Simulation summary

Ag2ZnGeSeS3 (space group Cm), temperature: 300, mass of: Ag, mass: 180.0 by Boltzmann equation in r2SCAN, with Ag's mass set to 180 → directionally averaged κL at 300 K from the r2SCAN phonon BTE with one element's mass altered 0.86 W/(m·K), largest eigenvalue of κ_lat (r2SCAN, phonon BTE, T = 300 K, one element's mass altered) 1.07 W/(m·K), smallest principal component of the lattice thermal conductivity tensor at 300 K from the Boltzmann transport equation with r²SCAN and a modified mass for one element 0.50 W/(m·K), ratio of maximum to minimum directional lattice thermal conductivity at 300 K from the Boltzmann transport equation with r2SCAN and an altered atomic mass for one element 2.15, mean phonon thermal conductivity of the isotopically pure crystal at 300 K from the Boltzmann transport equation in r2SCAN, with the mass of one element altered 0.87 W/(m·K), r²SCAN BTE mode-averaged phonon linewidth normalized by frequency at 300 K with mass substitution on one element 6.22 %
monoclinic Dy2O3 (space group C2/m) by r2SCAN0 → static dielectric constant 19.6; vs observed: Dy2O3 (phase not stated): static permittivity = 14 (gate dielectric)
Ca5(BO3)3F (space group Cm) by PBE0 → calculated minimum vertical gap between the valence and conduction bands 6.73 eV, density ρ 2.89 g/cm³, formation energy with respect to competing phases -8 meV atom⁻¹
tetragonal Ba3GeO5 (space group I4/mcm, No. 140) by r2SCAN meta-GGA → density ρ 6.02 g/cm³, formation energy with respect to competing phases -9 meV atom⁻¹, cohesive energy of the solid 5.42 eV per atom; vs observed: Ba3GeO5 (tetragonal): density = 5.79 g/cm³
tetragonal Zn2Fe6C (space group P4/mmm, No. 123) by r2SCAN meta-GGA → density ρ 7.69 g/cm³, formation energy with respect to competing phases 87 meV atom⁻¹, cohesive energy of the solid 4.21 eV per atom, Fermi-level density of states 0.59 per eV per atom
cubic InCa3N (space group Pm-3m, No. 221) by phonons alone in r2SCAN, at 300 K → electron MFP at 300 K (r²SCAN, incl. SOC correction if any) 6.6 nm, electron-phonon resistivity ρe-ph at T = 300 K 27.43 micro-ohm cm
hexagonal Zr2CAs (space group P6_3/mmc, No. 194) by r2SCAN meta-GGA → magnetic moment per atom 0.00 Bohr magnetons per atom
Ba2NiWO6 (space group Fm-3m) by HSE06, on the structure from r2SCAN+U, of the electrons alone, at long wavelengths → Δn 0.000, n 2.127
tetragonal ordered Mg0.8Cd0.2Te (space group I-4, No. 82), (2 1 1)-oriented surface by r2SCAN+rVV10 → E_surf 0.59 J/m2
monoclinic Ti4CO5 (space group C2/m, No. 12) by r2SCAN+rVV10 → shear modulus μ 87 GPa, Young's modulus E 221 GPa
tetragonal BeSr2Si2O7 (space group P-42_1m, No. 113) by r2SCAN meta-GGA → mean atomic volume 12.5 A^3/atom
tetragonal Rh5TaTi6 (space group P4/mmm, No. 123) by Meep, on r2SCAN → wire-grid polarizer extinction ratio at 248 nm 29.7 dB, wire-grid transmittance T at λ = 248 nm 55 %
orthorhombic In4Rh2Sc5 (space group Pbam, No. 55) by r2SCAN meta-GGA → B0 88 GPa
CaGa2O4 (space group P21/c), (100) surface by r2SCAN meta-GGA → ionization potential (IP) 6.05 eV
tetragonal ordered Cd0.5Zn0.5Te (space group I-42d, No. 122) by r2SCAN+rVV10 → magnetic moment per atom 0.00 Bohr magnetons per atom
monoclinic SnAg3Te3 (space group P2_1/c, No. 14), (1 0 0)-oriented surface by r2SCAN meta-GGA → ionization potential (IP) 5.42 eV